Calculated properties

PdPtNi2V2 [Pmm2], -1.5% biaxial strain parallel to (100) by LDA => computed Eg 0.00 eV